Calculated properties

r2SCAN+rVV10//rev-vdW-DF2 gives an adlayer of MoCp on Mo(321) (1.67 nm² of surface per periodic cell) (remark: not checked against measurements) a ΔEf per adsorbate at 0.6 nm^-2 vs. Mo(s), CH₄(g), H₂(g), mean of 4.33 eV, a ΔEf per adsorbate at 1.2 nm^-2 vs. Mo(s), CH₄(g), H₂(g), mean of 4.11 eV, a ΔEf per adsorbate at 1.8 nm^-2 vs. Mo(s), CH₄(g), H₂(g), mean of 4.19 eV, a ΔEf per adsorbate at 2.4 nm^-2 vs. Mo(s), CH₄(g), H₂(g), mean of 4.16 eV, a ΔEf per adsorbate at 3.6 nm^-2 vs. Mo(s), CH₄(g), H₂(g), mean of 4.65 eV and a ΔEf per adsorbate at 4.2 nm^-2 vs. Mo(s), CH₄(g), H₂(g), mean of 4.89 eV. r2SCAN+rVV10 predicts that single Al atom on suspended monolayer h-BN with a six-atom nanopore (one ring missing), 6 rim atoms each saturated by one H (at the energy maximum along the penetration reaction coordinate) has a nearest-neighbor Al–N distance of 2.32 Å and a deformation energy, E_def, of the 2D sheet of 1.84 eV. r2SCAN ΔSCF on r2SCAN+rVV10 geometries predicts that an N atom (in C2H7AlN; bonded to 2 H and Al; accepting 3 H bonds from N) of the adsorbed product of the step N-AlEt2* + NH3 → N-AlEt(NH2)* + C2H6 (earlier: AlEt3 monomer binds at N-H and loses Et as C2H6) on β-Si₃N₄(0001) (6.0 NH₂/nm², 6.0 NH/nm²) (surface coverage 0.67 nm⁻²) (remark: not checked against measurements; the product may have lower forms) has a N 1s chemical shift referenced to the nitrogen atom bonded to 3 H in the free NH₃ molecule of -3.80 eV, an initial-state N 1s chemical shift referenced to N bonded to 3 H atoms in the free NH₃ molecule of -1.40 eV and a final-state contribution to the N 1s core-level shift relative to N bonded to 3 H in gas-phase NH₃ of -2.40 eV. r2SCAN+rVV10 gives a C atom (bonded to H and 2 C; one of 3 alike) of intact adsorbed RuCp2 on bare AlN(10-10) (coverage 1.08 per nm²) (remark: partly dissociated, with a bond stretched by over 18%) an internuclear distance of the carbon-hydrogen bond of 1.08 Å, a min. C-C bond distance of 1.40 Å, a largest bond length d(C–C) of 1.44 Å and a Δz above the uppermost heavy atom of the adsorbate-free surface of 2.8 Å. HISS gives interstitial O in amorphous In-Ga-Zn oxide (In:Ga:Zn = 2:1:1) (at a site where it rests at charge 0 as a peroxide ion, with O bonded to In at 2.12 Å, In at 2.22 Å, and O bonded to Zn at 2.01 Å, In at 2.16 Å) (remark: a learned potential made the glass; not checked against measurements, and a related check on crystals missed; a single hole may be bound too weakly; one site in one model) a correlation energy U of -1.47 eV. r2SCAN meta-GGA gives wurtzite ZnO with Al on 8.33% of the cation sites and compensating vacancies on 4.17% of the cation sites (stress-free, one quasi-random Zn42Al4O48 cell) (remark: not checked against measurements) an a-axis lattice constant of 3.225 Å and a c of 5.168 Å. transition-state theory on HSE06-D3(BJ)//r2SCAN+rVV10 predicts that the reaction O-[C3H9Si]* + HfCl4 → O-HfCl3* + [C3H9Si]Cl at a full inhibitor layer of (dimethylamino)trimethylsilane (bound by SiMe3(NMe2) + H* → SiC3H9* + C2H7N; 3.4 per nm²) on amorphous TiO₂ film surface with an areal OH density of 4.1/nm² (1.46 nm² slab cell, gas phase at 10 Pa) (remark: not checked against measurements; from a constrained structure, not a true saddle; one patch of a glass that a learned potential made; the top may be a constrained point on the way into the layer; with estimated vibrations) has an Arrhenius activation energy of the reaction from the adsorbed state at 250 °C of 0.40 eV, a log10 of the rate constant from the adsorbed state in s⁻¹ at 250 °C of 8.2 and a log10 of the reaction probability per impingement at T = 250 °C of -3.9. r2SCAN meta-GGA gives polar orthorhombic (Pca21) ZrO₂ ((111)-oriented film under +2% epitaxial (biaxial) strain, coherent switching in which polar and spacer layers interchange) (remark: not checked against measurements; another path to the same state is lower) a ferroelectric switching barrier of 54.2 meV per formula unit.